| Compound | Space group | System | Theory | Remark | Result |
|---|---|---|---|---|---|
| Ta5N6 | P63/mcm | Bi-on-N substitution | optB86b-vdW on r2SCAN geometries | not checked against measurements | solution energy of Bi relative to bulk Bi and N2 8.28 eV |
| hydroxyl-terminated α-Al2O3(0001) at a bridging OH coverage of 15.3 nm⁻² | - | O atom (in C4H10AlO3; bonded to O and C; accepting an H bond from O) of the adsorbed product of the step O-AlEt2* + O3 → O-AlEt(CH2CH2-OOOH)* (earlier: AlEt3 monomer binds at O-H and loses Et as C2H6), adsorption density 0.73 nm⁻² | r2SCAN ΔSCF on r2SCAN+rVV10 geometries | not checked against measurements; the product may have lower forms | oxygen 1s binding energy shift excluding final-state relaxation (measured from O bonded to one neighbouring O in O3 vapour) -1.82 eV |
| reaction Ti(CH2)(CH3)Cp2* → Ti(CH3)Cp2* + CH2* on Si/Ti-terminated C54-TiSi2(131) (axes a < b < c) | - | - | r2SCAN+rVV10//rev-vdW-DF2 | the same calculation in rev-vdW-DF2 missed its lab check; an adsorbate's ring lies on the surface, and has nearly left its metal; a lower path, on which other bonds change too, may exist | ETS − EIS, with the adsorbed reactant as initial state 1.11 eV |
| Al(hfac)(CH3) adsorbed on Rh(100) | - | hfac: hexafluoroacetylacetonate | r2SCAN+rVV10//rev-vdW-DF2 | the same calculation in rev-vdW-DF2 missed its lab check | formation energy with Al(s), CH4(g), H2O(g), HF(g) and H2(g) as reference species 5.59 eV |
| NbC | Fm-3m | vacancy-assisted Ti migration, substitutional on the Nb site, paired with V_Nb | RPBE on r2SCAN geometries | the same calculation in r2SCAN missed its lab check; the ideal crystal is unstable in this method | diffusion activation energy at constant vacancy concentration 4.88 eV |
| monoclinic HfO2 | P21/c | Ba-Ba pair (Ba_Hf–Ba_Hf), spin-1/2 center with charge -1 and roughly C1 symmetry | DD-PBE0 on HSE06 geometries | this charge is never the stable one | spin population summed over all Ba atoms 0.02 electrons; spin population summed over all Hf atoms -0.02 electrons; spin population summed over all O atoms 1.00 electrons |
| tausonite (TiSrO3) | - | Mn interstitial defect | r²SCAN | a lower state may be missing | number of unpaired electrons (q = +4) 3; number of unpaired electrons (q = +3) 4; number of unpaired electrons (q = +2) 3; μ_Mn in the PAW sphere at defect charge state q = +4 2.72 μ_B; μ_Mn in the PAW sphere at defect charge state q = +3 3.46 μ_B; μ_Mn in the PAW sphere at defect charge state q = +2 2.70 μ_B |
| Mg/Ta co-doped orthorhombic Pbcn HfO2 with 3.12% Mg and 6.25% Ta on the cation sites | - | zero pressure, one Hf29Ta2MgO64 SQS | LDA | not checked against measurements | energy referenced to the polar Pca21 structure 109.7 meV per formula unit |
| amorphous La2O3 with one added Al atom | - | charge state +3, averaged over cells | r²SCAN | not checked against measurements; a learned potential made the glass; may be too low, as a lower state was found; the glass settles at the lowest site, which raises the barrier; a lower path may be missing; a saddle is unconfirmed | ΔE‡ for 10 Å migration from the lowest-energy site 4.46 eV |
| diffusion of the N self-interstitial along the (0001) twin boundary in WC-type TaN | - | - | r²SCAN | not checked against measurements | E_seg relative to the same defect in bulk TaN (negative = bound) 0.14 eV |
| amorphous Ga-Zn-O with Ga:Zn = 1:1 | - | O atom (bonded to 2 Ga and 1 Zn at 1.83 to 1.95 Å), pristine, quenched model 8 | r2SCAN with semicore states | such values missed their lab check; a learned potential made the glass | ¹⁷O QCC (C_Q) 5.65 MHz |
| bare Si(100), with buckled dimers (p(2×2)) | - | N atom (bonded to 2 C and Ta, and to Si of the surface; one of 2 alike) of intact adsorbed Ta(NtBu)(NEt2)3, coverage 0.42 per nm² | PBEsol ΔSCF on r2SCAN+rVV10 geometries | its lab check passed, but had no case like this; at best metastable, as a reacted form is lower | N 1s binding energy (referenced to the vacuum level of the adsorbate-free surface, calibrated to one measured line) 404.18 eV |
| amorphous In-Zn oxide (In:Zn = 1:1) | - | O atom (bonded to 3 In; 1.61 Å from the defect) at an O vacancy (charge +2; the missing O was bonded to 4 In; nearest metals In at 2.2 Å, In at 2.3 Å, In at 2.4 Å, In at 2.8 Å and Zn at 3.2 Å) | r²SCAN | not checked against measurements; a learned potential made the glass; without the cell's charged background, about 0.2 eV higher per unit of positive charge; with the core hole its sign may differ | initial-state O 1s binding energy relative to the average for oxygen in the defect-free film -0.16 eV; initial-state ΔBE(O 1s) vs. the same atom without the defect 0.31 eV |
| amorphous In-Zn-O with In:Zn = 1:2 | - | O atom (neighbours Zn at 1.95 Å (which has 4 O), In at 2.09 Å (6 O), Zn at 2.18 Å (5 O), In at 2.19 Å (5 O)), pristine, quenched model 4 | r2SCAN ΔSCF | not checked against measurements; a learned potential made the glass | ΔBE(O 1s) relative to the O mean in the defect-free film -0.45 eV |
| a-In–Ga–Zn–O with cation ratio In:Ga:Zn = 10:1:1 | - | In atom (bonded to 4 O; 3.30 Å from the defect) at interstitial H (charge -1; as H on metal; nearest metals In at 1.9 Å, In at 2.1 Å, Ga at 2.3 Å, Ga at 2.6 Å and In at 2.8 Å) | r²SCAN | such values missed their lab check, which had only other elements; a learned potential made the glass; usually not the lowest form at this charge | ¹¹⁵In C_Q -255 MHz; quadrupolar asymmetry parameter ηQ 0.40 |
| gas-phase ligand exchange Ni(tmeda)Cl2 + Al(CH3)3 → Ni(tmeda)(CH3)Cl + Al(CH3)2Cl | - | tmeda: tetramethylethylenediamine | ωB97X-D3(BJ) | - | bond length r(Ni–Cl) (reactant 1, reacting bond) 2.21 Å; Ni–Cl Mayer bond order in the first reactant (reacting bond) 0.83; Hirshfeld partial charge on the Ni atom of the first reactant 0.28 e; Al–C bond length (reacting bond, second reactant) 1.96 Å; Mayer bond order (MBO) of the reactive Al–C bond in the second reactant 1.05; Hirshfeld partial charge on the Al atom of the second reactant 0.59 e |
| V2N | P-31m | F interstitial migration, direction of minimum diffusion coefficient: [001] | PBEsol + harmonic transition-state theory on rescaled r2SCAN geometries and vibrations | not checked against measurements; reaching this path from the most stable site may cost more | log10 of the diffusion coefficient in m²/s at 100 °C -33.1; log10 of the diffusion coefficient in m²/s at 400 °C -21.1; log10 of the diffusion coefficient in m²/s at 800 °C -15.6; activation energy for diffusion from the Arrhenius slope at 400 °C 1.98 eV; log₁₀[D₀/(m² s⁻¹)] at 400 °C -6.3 |
| Al | Fm-3m | H adatom on the (111) surface, unreconstructed vicinal (332), close-packed B-type steps (triangular microfacet), terrace width 13.1 Å, one H per 8.5 Å of step length, H at a step site bound to 1 step-edge Al | GGA-PBEsol | not checked against measurements | ΔE vs. lowest-energy terrace site -0.14 eV |
| molybdenum cyclopentadienyl cyclo-CCHCHCHCH adsorbate on the Mo(111) surface | - | - | rev-vdW-DF2 | an adsorbate's ring lies on the surface, and has nearly left its metal | work function change upon adsorption at one adsorbate per 1.55 nm² -0.45 eV |
| α-quartz SiO2 | - | C-H pair (C_Si–H_i), overall spin moment 1 μB when the defect charge is 0, 0 μB when it is -1, metastable arrangement when it is -1 | r²SCAN | it has rearranged away from the named sites; one charge is never the lowest (negative U); this method missed its lab check | (-1/0) charge transition level above the VBM 5.25 eV; (-1/0) charge transition level below the CBM 1.36 eV |
| adlayer of atomic Al on Al-terminated D023-ZrAl3(110) | - | in-plane cell area 1.47 nm² | r2SCAN+rVV10//rev-vdW-DF2 | not checked against measurements; lies above a mixture of thinner and denser layers in rev-vdW-DF2 | mean formation energy per adsorbate at 4.1 per nm², against Al(s) 0.14 eV; mean formation energy per adsorbate at 6.1 per nm², against Al(s) 0.14 eV; mean formation energy per adsorbate at 8.2 per nm², against Al(s) 0.09 eV; mean formation energy per adsorbate at 10.2 per nm², against Al(s) 0.08 eV; mean formation energy per adsorbate at 12.2 per nm², against Al(s) 0.05 eV; mean formation energy per adsorbate at 14.3 per nm², against Al(s) 0.07 eV |
| Ba-doped SrTiO3 perovskite (4 Ba replacing Sr per 8 f.u.) | - | one quasi-random cell, (111) film at 0% biaxial strain, space group Cc, pseudocubic axes a ≤ b ≤ c | LDA | the same calculation in PBEsol on the r2SCAN+rVV10 structure missed its lab check; for one orientation of the dopants | ε∞ along a 6.32; high-frequency dielectric constant along b 6.34; electronic (ion-clamped) permittivity along c 6.34 |
| Ti substituting for Si at the Σ5 (210)[001] symmetric tilt grain boundary in fluorite NiSi2 | - | substituting for Si 0.8 Å from the boundary plane, one solute atom per 1.30 nm² | r²SCAN | not checked against measurements; the solute relaxes over 1 Å off that site | energy change on moving the solute from a substitutional site in bulk NiSi2 to the segregation site -0.51 eV |
| amorphous In-Ga-O with In:Ga = 2:1 | - | O atom (bonded to 2 In and 1 Ga; 3.70 Å from the defect) at an O vacancy holding one H (charge -1; as H on metal; the missing O was bonded to 4 In; nearest metals In at 2.1 Å, In at 2.2 Å, In at 2.3 Å, In at 2.4 Å and Ga at 2.7 Å) | HSE06 on r2SCAN geometries | such values missed their lab check; a learned potential made the glass; it may ionize in a larger cell; metals trap two of the electrons, and in HSE06 such forms are almost never as stable as charge +1 | ¹⁷O QCC (C_Q) 5.46 MHz |
| aqueous hydrolysis step [Ni(C10H13N2O8)]⁻ + H2O → [Ni(C10H12N2O8)(H2O)]²⁻ + H⁺ | - | ligand, in any protonation state: ethylenediaminetetraacetate | r2SCAN-D4/SMD//B3LYP-D4 with 12 explicit outer waters | the same calculation in ωB97M-V/SMD missed its lab check; the method's mean absolute error on like measurements is 2.6 log units; a species may have a lower form | pK_a at 25 °C 3.5 |
| the reaction Cu(P(CH3)3)Cp(g) + 1/2 HCOOH(g) → Cu(s) + CpH(g) + P(CH3)3(g) + 1/2 CO2(g) | - | - | RPBE//rev-vdW-DF2 | this method missed its lab check, putting depositions too far uphill | reaction energy from total electronic energies -0.43 eV; reaction free energy at 200 °C with each gas at 1 bar -1.09 eV; reaction free energy at 300 °C with each gas at 1 bar -1.21 eV; reaction free energy at 400 °C with each gas at 1 bar -1.32 eV |
| SiO2 on the basal planes of 4H-SiC | - | Si atom (bonded to 4 C at 1.86 to 1.89 Å; 2.5 Å from the defect's centre; 1.4 Å into the 4H-SiC from the interface at the C face (000-1) of 4H-SiC) at a C dangling bond (backed by three Si) with added NH2 (charge 0; 0.6 Å into the amorphous SiO2 from the interface at the C face (000-1) of 4H-SiC) in a stack | HSE | one small model of the interface | ground-state IAO charge of Si 1.06 e |
| the reaction Mo(NH3)I2* → Mo(NH3)I* + I* on Mo/N-terminated β-Mo2N(001) | - | - | rev-vdW-DF2 | this method puts whole depositions too far uphill | reaction energy for separately adsorbed reactants and products -0.28 eV |
| reaction PtCl2(CO)2* → PtCl(CO)2* + Cl* on Si-terminated PtSi(011) (axes b < a < c) precovered with 3.8 CH3 per nm² | - | in-plane cell area 1.58 nm² | r2SCAN+rVV10//rev-vdW-DF2 | the same calculation in rev-vdW-DF2 missed its lab check on clean surfaces' barriers; only an estimate, as no saddle converged; further bonds break past the saddle | TS energy vs. gas-phase reactant -1.93 eV |
| gaseous Sb(NMe2)3 | - | name: tris(dimethylamido)antimony | binary-encounter-Bethe (BEB) theory on G0W0 levels//ωB97X-D3(BJ) | not checked against measurements | total ionisation cross section σ_ion for 8 eV electrons 0.0512 Å²; total ionisation cross section σ_ion for 10 eV electrons 1.06 Å²; total ionisation cross section σ_ion for 12 eV electrons 2.52 Å²; total ionisation cross section σ_ion for 15 eV electrons 5.60 Å²; total ionisation cross section σ_ion for 20 eV electrons 12.5 Å²; total ionisation cross section σ_ion for 30 eV electrons 22.3 Å² |
| PtO(CH2CHCH2) adsorbed on Pt(111) | - | - | rev-vdW-DF2 | this method missed its lab check | E_f (vs. Pt(s), CH4(g), H2O(g), H2(g)) 4.04 eV |
| ferroelectric LiTaO3 | R3c | vanadium (V, which isn't a vacancy) on Li's site | DD-RSH-CAM | this charge state isn't settled | dNN(V–O) at q = +1 2.12 Å; V displacement from the ideal lattice site, charge state +1 0.20 Å; dNN(V–O) at q = 0 2.12 Å; V displacement from the ideal lattice site, charge state 0 0.29 Å |